Calculated properties

ωB97M-V/C-PCM//B3LYP-D4 gives the aqueous cleavage of the Si-N bond of Si(OH)3-NHSiH3 (a cluster model of silicon nitride) by H2O2 (keeping its O-O bond) (3 further explicit waters, etchant at 1 mol/L, associative path) (remark: this method missed its lab check; ωB97M-V's Si-N barriers are far below those from measured etch rates) a free energy of activation ΔG_act (25 °C, max. rise from reactants or any prior minimum) of 94.4 kJ mol⁻¹ and a log10 of the Eyring rate constant per bond (s⁻¹) at 25 °C and 1 M etchant of -3.8. transition-state theory on ωB97M-V//r²SCAN+rVV10 gives the reaction Ru(C5H5)* + H2 → RuH* + CpH on amorphous Si3N4 with 4.3 NH2 and 4.3 NH per nm², carrying the product of N-H* + RuCp2 → N-Ru(C5H5)* + CpH (in-plane cell area 1.16 nm², pressure of the gas 10 Pa) (remark: not checked against measurements; from a constrained structure, not a true saddle; its edge-sharing tetrahedra may be unusually reactive; one patch of a glass that a learned potential made; the reference surface relaxed to a lower form; the slab has a lower form; the surface rearranged as it relaxed; with estimated vibrations) a decadic logarithm of the rate coefficient in s⁻¹ for reaction out of the adsorbed state at 250 °C of 4.0. RPBE//rev-vdW-DF2 gives O* on Ir(111) with 7.8 pre-adsorbed O* per nm² (1.03 nm² surface supercell) (remark: the same calculation in rev-vdW-DF2 missed its lab check on clean surfaces) a formation energy ΔEf with respect to gaseous H2O and H2 of 1.91 eV and a change in E_ads with respect to the pristine surface (positive = less strongly bound) of 1.07 eV. HSE06 on r²SCAN geometries gives an In atom (bonded to 6 O; 3.74 Å from the defect) at an O vacancy holding two H (charge 0; as two H on metals; the missing O was bonded to 2 In and 2 Zn; nearest metals Zn at 1.9 Å, In at 2.2 Å, Zn at 2.5 Å, In at 2.5 Å and Zn at 3.0 Å) in amorphous indium gallium zinc oxide with an atomic ratio of In:Ga:Zn = 3:1:1 (remark: such values missed their lab check, which had only other elements; a learned potential made the glass) a ¹¹⁵In quadrupole coupling C_Q (eQV_zz/h) of 188 MHz. HSE06 predicts that H_i point defect near the interface of a-ZrO2 on a-Al2O3 (0.6 Å deep in the amorphous Al2O3 measured from interface #1, number of bonds: 1 to O for charge +1 e, 2 to Zr for charge -1 e) (remark: one site in one model; shallow levels aren't counted) has a stable charge state at the a-ZrO2 VBM of 1 e and a stable charge state at the CBM of amorphous ZrO2 of -1 e. r²SCAN+rVV10 predicts that monoclinic (P21/c) Hf0.5Zr0.5O2 with Pb on 6.25% of the cation sites and compensating vacancies on 3.12% of the O sites (stress-free, one quasi-random Hf15Zr15Pb2O62 cell) has an ECN(Pb) of 5.0, an average bond length of Pb of 2.393 Å, an ECN(Hf) of 6.6, an average bond length of Hf of 2.124 Å, an ECN(Zr) of 6.5 and an average bond length of Zr of 2.136 Å. r²SCAN-D4//ωB97X-D3(BJ) gives the gas-phase dissociative electron attachment e⁻ + CuCl(NCMe) → Cu(NCMe) + Cl⁻ (NCMe: acetonitrile) (remark: not checked against measurements) a thermodynamic threshold energy at 0 K of 1.61 eV. ωB97X-D3(BJ) predicts that gaseous Sn(SiH3)3 (name: tris(silyl)tin) has a ZPVE of 2.037 eV. RPBE gives grain boundary diffusion of C along the Σ5 (210)[001] symmetric tilt grain boundary in fcc Rh (remark: the same calculation in r2SCAN missed its lab check) a segregation energy, E_seg, with respect to the most stable bulk site in Rh (negative for attraction) of -0.89 eV. r²SCAN+rVV10 on rescaled rev-vdW-DF2 geometries predicts that a single Ga_Al defect 4.0 Å beneath the Al-terminated Al3Ti(110) surface (remark: the same calculation in rev-vdW-DF2 missed its lab check on pure metals) has a substitutional impurity formation energy (μ_Ga set by gaseous GaH3 minus 3/2 H2, μ_Al by bulk solid Al) of -1.62 eV. harmonic transition-state theory on optB88-vdW//rev-vdW-DF2 predicts that the reaction H2* → 2 H* on Si-terminated PtSi(011) (axes b < a < c) (remark: the same calculation in rev-vdW-DF2 missed its lab check on barriers) has a log10 of the forward rate coefficient in s⁻¹ at 200 °C of 5.3, a log10 of the forward rate coefficient in s⁻¹ at 300 °C of 6.1, a log10 of the forward rate coefficient in s⁻¹ at 400 °C of 6.6, a 300 °C reverse rate constant per site at unit coverages, log10(k/s⁻¹) of -1.0 and a log10 of the probability of reaction per surface impingement from the gas at 300 °C of -5.5. r²SCAN+rVV10 predicts that the band of the bend of OH bonded to two Al and Hf (mixed with the bend of OH bonded to two Al; the highest in wavenumber of 3 such; one mode per cell) at the reacting site after the step O-H* + O-HfCl3* → (O)2HfCl2* + HCl (earlier: HfCl4 binds at O-H and loses Cl as HCl) on hydroxyl-covered (0001) face of alpha-Al2O3 with 15.3 bridged OH groups/nm² (1.4 nm² supercell) (remark: the product may have lower forms) has a contribution of the assigned motion to the band of 61 %. PBE0-D3(BJ) on r²SCAN+rVV10 geometries predicts that one Kr atom in B/P co-doped amorphous silica (3 B and 2 P per 14 Si, Si28B6P4O75 supercell) (one cell's bottleneck, ring composition 7 Si, 1 B, 3 P, 11 O, center 2.3 Å from the nearest unperturbed host atom, shortest guest–host distance 2.76 Å (Kr–O)) (remark: not checked against measurements; the glass is a bond-switching model) has an overall permeation barrier along the optimal minimum-energy path (MEP) through the glass, referenced to the isolated gas species of 1.09 eV and a migration barrier from the lowest-energy site to the highest saddle point on the most favorable path through the glass of 1.29 eV. r²SCAN ΔSCF on r²SCAN+rVV10 geometries predicts that an N atom (bonded to 3 C; one of 2 alike) of intact adsorbed 1,3-dimethylimidazol-2-ylidene on bare Cu(111) (coverage 1.14 per nm²) (remark: not checked against measurements; the hole is probably overscreened in this small cell) has a core-level N 1s binding-energy shift (relative to N bonded to 3 C in gaseous IMe, after adding the adsorbate-free surface's work function) of 0.05 eV and a final-state (screening) part of the N 1s shift (relative to N bonded to 3 C in gaseous IMe, after adding the adsorbate-free surface's work function) of -2.31 eV. transition-state theory on r²SCAN+rVV10 gives one triplet O2 molecule in low-k organosilicate glass (SiCOH) with a 1:1 CH3:Si ratio (Si22C22O33H66 supercell) (single-cell bottleneck, center-to-nearest-atom distance 1.68 Å in the pristine glass, closest approach 2.18 Å between O and H) (remark: not checked against measurements; the glass is a bond-switching model; the search can miss sites where the gas takes an electron or reacts; what the saddle joins is unconfirmed; the barrier is only a lower bound for its path; a lower path may be missing; the top is approximate, as no saddle converged; uncertain by an order of magnitude or more; a real film may be far more permeable) a log_10 of the 25 °C dilute-gas permeability through that cell, expressed in mol s⁻¹ m⁻¹ Pa⁻¹ of -20.7, a log_10 of the 200 °C dilute-gas permeability through that cell, expressed in mol s⁻¹ m⁻¹ Pa⁻¹ of -18.5 and a log_10 of the 400 °C dilute-gas permeability through that cell, expressed in mol s⁻¹ m⁻¹ Pa⁻¹ of -17.3. ωB97M-V//ωB97X-D3(BJ) predicts that the gas-phase DEA reaction WF2Cl4 + e⁻ → WF2Cl3 + Cl⁻ (remark: not checked against measurements; far from the other functionals) has a thermodynamic threshold energy at 0 K of -1.40 eV. r2SCAN predicts that N on O's site in monoclinic HfO2 (P21/c) (in its lowest form at each charge) (remark: its two charges lie on unlike sites or axes; not checked against measurements) has a charge-state transition level (2+/-) referenced to the VBM of 0.93 eV, a pressure dependence of the (+2/-1) level above EV, d(ET − EV)/dP of 1 meV/GPa and a pressure coefficient of EC − ε(+2/-1) of 5 meV/GPa. LAK on r²SCAN geometries predicts that an O atom (bonded to 2 In and 1 Ga; 2.76 Å from the defect) at an O vacancy (charge 0; the missing O was bonded to 1 In, 1 Ga and 1 Zn; nearest metals Zn at 1.7 Å, In at 1.7 Å, Ga at 2.8 Å, In at 3.1 Å and Ga at 3.3 Å) in low-density a-InGaZnO4 model with ρ = 5.24 g·cm⁻³ (remark: such values missed their lab check; a learned potential made the glass) has a ¹⁷O quadrupolar coupling constant C_Q of 4.15 MHz. transition-state theory on ωB97M(2)//PBE0-D3(BJ) gives the gas-phase reaction W(NEt2)6 + NH3 → W(NH2)(NEt2)5 + HNEt2 (remark: not checked against measurements; the barrier from the reactants' complex may be much higher) a log10 of the pseudo-first-order rate coefficient (s⁻¹) at 200 °C under 100 Pa of the co-reactant of -30.4, a log10 of the pseudo-first-order rate coefficient (s⁻¹) at 300 °C under 100 Pa of the co-reactant of -24.8 and a log10 of the pseudo-first-order rate coefficient (s⁻¹) at 400 °C under 100 Pa of the co-reactant of -20.8. transition-state theory on HSE06-D3(BJ)//r²SCAN+rVV10 gives tricarbonyl(trimethylenemethane)ruthenium adsorbed on a full inhibitor layer of (dimethylamino)trimethylsilane (bound by SiMe3(NMe2) + H* → SiC3H9* + C2H7N; 3.4 per nm²), less one molecule per cell, on a-TiO2 with a surface OH coverage of 4.1 per nm² (in-plane cell area 1.46 nm², pressure of the gas 10 Pa) (remark: not checked against measurements; one patch of a glass that a learned potential made; with estimated vibrations) a log10 θeq of the intact molecule at 250 °C, neglecting reactions of -8.0. HSE06 gives wz-GaN:Be,Si with 16.7% Be and 16.7% Si as percentages of all cation sites (0 GPa, Ga32Be8Si8N48 quasirandom supercell, single configuration) (remark: not checked against measurements) a static dielectric constant perpendicular to c at fixed strain of 9.82 and a static k value along c at fixed strain of 10.68. scalar-relativistic PBE0 gives the ruthenium–bismuth neutral-atom pair in isolation (lowest-energy electronic solution found, classical scattering integral over the repulsive part of the pair potential, energy as ECM) (remark: not checked against measurements) a diffusion cross-section Q⁽¹⁾ at E = 100 eV of 5.78 Å², a diffusion cross-section Q⁽¹⁾ at E = 300 eV of 3.76 Å², a diffusion cross-section Q⁽¹⁾ at E = 1000 eV of 2.15 Å² and a diffusion cross-section Q⁽¹⁾ at E = 3000 eV of 1.21 Å². CCSD(T)//ωB97X-D3(BJ) predicts that gas-phase negative ion formation via e⁻ + P(O)H → PO⁻ + H (remark: not checked against measurements) has a thermodynamic threshold energy at 0 K of 1.73 eV. scalar-relativistic r²SCAN gives the fluorine–chromium neutral-atom pair in isolation (lowest electronic state obtained, classical binary collision, repulsive part of the potential only, fluorine on chromium at rest, incident energy in the lab frame) (remark: not checked against measurements) a Sn at 137 eV of 117 eV Å², a Sn at 410 eV of 199 eV Å², a Sn at 1365 eV of 331 eV Å² and a Sn at 4096 eV of 427 eV Å².